Task: estimate the ωB97X-D3(BJ) result for gaseous AlMeBr (name: bromo(methyl)aluminium).
Answer: zero-point energy E$_{ZP}$ 0.989 eV, ω$_{min}$ (harmonic) 89 cm-1 and harmonic wavenumber of the highest-frequency mode 3156 cm-1

Task: estimate the r2SCAN-D4/SMD//B3LYP-D4 with no outer waters result for the aqueous conversion of [Cr(H2O)6]²⁺ (octahedral, quintet) to [Cr(H2O)4]²⁺ (square planar, quintet) (balanced with H2O(l)) (remark: not checked against measurements).
Answer: standard ΔG at 25 °C 15.7 kJ mol⁻¹